| formula | space group | system | theory | result | experiment |
|---|---|---|---|---|---|
| CsLaZnTe3 | Cmcm | - | r²SCAN | density 5.01 g/cm³; energy above competing phases -5 meV/atom; cohesive energy 3.52 eV/atom | density 5.248 g/cm³ (orthorhombic, 153 K, calculated from X-ray cell) |
| ScAsS | P21/m | - | r²SCAN | density 4.62 g/cm³; energy above competing phases 55 meV/atom; cohesive energy 4.80 eV/atom; states at Fermi level 0.01 per eV per atom | - |
| Tm2Ni2In | P4/mbm | - | r²SCAN | density 10.02 g/cm³; energy above competing phases 30 meV/atom; states at Fermi level 0.55 per eV per atom | - |
| calcium sulphite | R-3 | - | r²SCAN | density 2.64 g/cm³; energy above competing phases 129 meV/atom; cohesive energy 4.98 eV/atom | - |
| La2IrO6 | P21/c | - | r²SCAN | density 7.13 g/cm³; energy above competing phases -38 meV/atom; cohesive energy 6.02 eV/atom | - |
| Ti4Zn2O | C2/m | - | PBEsol | density 5.81 g/cm³; energy above competing phases 40 meV/atom; states at Fermi level 1.03 per eV per atom | - |
| BaMn6O12 | C2/m | - | r²SCAN+U | density 5.17 g/cm³; energy above competing phases -4 meV/atom | - |
| Y4N3S | R-3m | - | r²SCAN | density 5.52 g/cm³; energy above competing phases 1 meV/atom; cohesive energy 6.26 eV/atom; states at Fermi level 0.17 per eV per atom | - |
| Ti2CrB2 | P4/mbm | - | r²SCAN | density 5.23 g/cm³; energy above competing phases 42 meV/atom; cohesive energy 5.72 eV/atom; states at Fermi level 0.41 per eV per atom | - |
| Co3InSn2 | P6/mmm | - | r²SCAN+rVV10 | density 8.64 g/cm³; energy above competing phases 16 meV/atom; cohesive energy 4.08 eV/atom; states at Fermi level 0.31 per eV per atom | - |
| Ba2TeF2 | I4/mmm | - | r²SCAN | density 5.43 g/cm³; energy above competing phases -5 meV/atom; cohesive energy 4.98 eV/atom | - |
| Nb5Se2 | I4/mmm | - | vdW-DF3-opt2 | density 7.91 g/cm³; energy above competing phases 17 meV/atom; states at Fermi level 0.78 per eV per atom | - |
| disodium ditungstate | P-1 | - | r²SCAN+rVV10 | density 6.07 g/cm³; energy above competing phases 5 meV/atom; cohesive energy 5.88 eV/atom | - |
| Li3VS4 | I-42m | - | r²SCAN | density 2.02 g/cm³; energy above competing phases 17 meV/atom; cohesive energy 3.90 eV/atom | - |
| CuCd2InS4 | I-42m | - | PBEsol | density 4.87 g/cm³; energy above competing phases 10 meV/atom | - |
| Sr3Al8 | Immm | - | r²SCAN | density 2.90 g/cm³; energy above competing phases 19 meV/atom; cohesive energy 3.36 eV/atom; states at Fermi level 0.41 per eV per atom | - |
| CuAu-ordered In0.5Al0.5As | - | - | r²SCAN+rVV10 | density 4.80 g/cm³; energy above competing phases 12 meV/atom; cohesive energy 3.60 eV/atom | - |
| kesterite-type copper magnesium tin selenide | - | - | r²SCAN | density 5.07 g/cm³; energy above competing phases 21 meV/atom; cohesive energy 3.47 eV/atom | Cu2MgSnSe4 (tetragonal, I-42m): density 5.188 g/cm³ (directly measured density) |
| strontium gallate | P63 | - | r²SCAN | density 4.79 g/cm³; energy above competing phases 19 meV/atom; cohesive energy 5.13 eV/atom | - |
| Zr2ZnAs | P21/m | - | r²SCAN | density 7.21 g/cm³; energy above competing phases 38 meV/atom; cohesive energy 4.77 eV/atom; states at Fermi level 0.44 per eV per atom | - |
| ordered ZrSn0.125Si0.875 | P-1 | - | r²SCAN | density 5.91 g/cm³; energy above competing phases 50 meV/atom; cohesive energy 5.98 eV/atom; states at Fermi level 0.23 per eV per atom | - |
| ordered TiGe0.125Si0.875 | P-1 | - | r²SCAN | density 4.55 g/cm³; energy above competing phases 8 meV/atom; cohesive energy 5.40 eV/atom; states at Fermi level 0.24 per eV per atom | - |
| ZnAlPS | R3m | NSP calculation | r²SCAN | density 3.21 g/cm³; cohesive energy 3.71 eV/atom | - |
| YInO3 | P63cm | - | r²SCAN | density 5.96 g/cm³; energy above competing phases 4 meV/atom; cohesive energy 5.85 eV/atom | - |
| MnP-type platinum monogermanide | Pnma | - | r²SCAN+rVV10 | density 13.71 g/cm³; energy above competing phases -36 meV/atom; cohesive energy 5.57 eV/atom; states at Fermi level 0.23 per eV per atom | - |
| YHf2Co9 | R-3m | - | r²SCAN | density 9.98 g/cm³; energy above competing phases 31 meV/atom; cohesive energy 5.12 eV/atom; states at Fermi level 1.08 per eV per atom | - |
| MgInGaO4 | R3m | - | r²SCAN | density 5.58 g/cm³; energy above competing phases 30 meV/atom; cohesive energy 4.87 eV/atom | - |
| YTi2O5 | Pmn21 | - | r²SCAN+U | density 4.30 g/cm³; energy above competing phases 71 meV/atom | - |
| Ti2Si2O7 | C2/m | - | PBEsol | density 3.67 g/cm³; energy above competing phases 105 meV/atom | - |
| T2-MgAl2C2 | - | - | r²SCAN+rVV10 | density 2.99 g/cm³; energy above competing phases -40 meV/atom; cohesive energy 5.14 eV/atom | - |
| Th3C2Cl | P63/mmc | - | r²SCAN | density 9.79 g/cm³; energy above competing phases 3 meV/atom; cohesive energy 6.62 eV/atom; states at Fermi level 0.59 per eV per atom | - |
| calcium manganese oxide | R-3 | - | r²SCAN+U | density 4.12 g/cm³; energy above competing phases 52 meV/atom | - |